First-principles data

Pb2SnTiO6 (space group P4mm), -4.5% biaxial strain in the (001) plane, other dimensions held by DFT-PBE => energy relative to the unstrained cell 63.50 meV/atom, mean in-plane stress, positive in tension -17.91 GPa
Hf₃Al₃C₅ (space group #194), +1% biaxial (0001) strain at constant perpendicular cell length by DFT-PBE (remark: doubtful) => energy relative to the unstrained cell 3.956 meV/atom
MgZn₅O₆ (space group #156), -1.5% isotropic strain within the (10-10) plane by PET-OMAD-S (machine-learned potential) => energy relative to the unstrained cell 2.910 meV/atom, mean in-plane stress, positive in tension -2.604 GPa
SiGe (space group #40), shear strain of +3% between the [001] and [010] directions by GFN1-xTB (tight binding) => energy relative to the unstrained cell 3.144 meV/atom, shear stress 1.450 GPa
Ni₂AgCuAl₂ (space group #38), +1.2% isotropic strain within the (001) plane by PET-MAD-S 1.6 (machine-learned potential) => energy relative to the unstrained cell 3.356 meV/atom, mean in-plane stress, positive in tension 2.914 GPa
CuCo7 (space group P4/mmm), -1% biaxial strain in the (001) plane by MACE-MPA-0 (machine-learned potential) => energy relative to the unstrained cell 1.737 meV/atom, mean in-plane stress, positive in tension -2.604 GPa
TiGeSi₂N₄O₂ (space group #1), +2% strain along [010], no Poisson relaxation by PET-OMAD-S (machine-learned potential) => energy relative to the unstrained cell 3.099 meV/atom, uniaxial stress, positive in tension 3.770 GPa
LaP₅ (lanthanum pentaphosphide) (space group #11), +1.5% isotropic strain within the (001) plane by DFT-PBE (remark: doubtful: this method may have relaxed the cell to another structure than the given one) => energy relative to the unstrained cell 2.187 meV/atom, mean in-plane stress, positive in tension 1.020 GPa
PdPtCo₂O₄ (space group #12), +3% uniaxial strain parallel to [001] by DFT-PBE (remark: doubtful) => energy relative to the unstrained cell 7.135 meV/atom
Cd₃Zn₃S₅Se (space group #8), +1% isotropic strain within the (001) plane by PET-OMAD-S (machine-learned potential) => energy relative to the unstrained cell 1.453 meV/atom, mean in-plane stress, positive in tension 1.018 GPa
InSbTe₃, atomically thin sheet, biaxial in-plane strain ε = +3.2% by DFT-PBEsol => energy relative to the unstrained cell 12.93 meV/atom, mean in-plane stress, positive in tension 2.134 N/m
In6Ga2Te7S (space group Amm2), +1% uniaxial strain along [100] by PET-OMat-S (machine-learned potential) => energy relative to the unstrained cell 0.445 meV/atom, uniaxial stress, positive in tension 0.449 GPa
TiSiC₂ (space group #156), +1.6% isotropic strain within the (0001) plane by DFT-PBEsol => energy relative to the unstrained cell 6.045 meV/atom, mean in-plane stress, positive in tension 5.371 GPa
Ba₂ZrPbO₆ (space group #87), -0.8% isotropic strain within the (001) plane by MACE-MPA-0 (machine-learned potential) => energy relative to the unstrained cell 1.420 meV/atom, mean in-plane stress, positive in tension -1.812 GPa
Pt5RuGe2Si (space group Pm), +2% biaxial strain in the (100) plane, other dimensions held by PET-OMat-S (machine-learned potential) => energy relative to the unstrained cell 13.38 meV/atom, mean in-plane stress, positive in tension 6.514 GPa
Ge₂Sb₂SeTe₄ (space group #8), -1.6% isotropic strain within the (001) plane by MACE-MPA-0 (machine-learned potential) => energy relative to the unstrained cell 3.467 meV/atom, mean in-plane stress, positive in tension -1.116 GPa
CoNiSi2 (space group Pmc21), +3% biaxial strain in the (010) plane by DFT-PBE (remark: doubtful) => energy relative to the unstrained cell 19.47 meV/atom
PbBiFeTiO₆ (space group #44), +3% biaxial (001) strain at constant perpendicular cell length by PET-OMat-S (machine-learned potential) => energy relative to the unstrained cell 17.46 meV/atom, mean in-plane stress, positive in tension 6.194 GPa
Ru2IrNi2Al5 (space group P4mm), +2.25% biaxial strain in the (001) plane, other dimensions held by MACE-MPA-0 (machine-learned potential) => energy relative to the unstrained cell 16.93 meV/atom, mean in-plane stress, positive in tension 8.681 GPa
Cr₃Ru₃P₂ (space group #6), -1% isotropic strain within the (010) plane by PET-MAD-S 1.6 (machine-learned potential) => energy relative to the unstrained cell 3.844 meV/atom, mean in-plane stress, positive in tension -4.893 GPa
Sn2Ge3 (space group R-3m), +1.6% biaxial strain in the (0001) plane by GFN1-xTB (tight binding) => energy relative to the unstrained cell 4.630 meV/atom, mean in-plane stress, positive in tension 1.693 GPa
Ge₅Si (space group #44), +1% isotropic strain within the (001) plane by SevenNet-0 (machine-learned potential) => energy relative to the unstrained cell 1.137 meV/atom, mean in-plane stress, positive in tension 0.775 GPa
WMo3Se8 (space group P-6m2), +0.5% uniaxial strain along [1-100] by PET-MAD-S 1.6+D3(BJ) (machine-learned potential) => energy relative to the unstrained cell 0.268 meV/atom, uniaxial stress, positive in tension 0.817 GPa
In3AlN4 (space group Pc), +2% biaxial strain in the (001) plane, other dimensions held by GFN1-xTB (tight binding) => energy relative to the unstrained cell 7.248 meV/atom, mean in-plane stress, positive in tension 3.457 GPa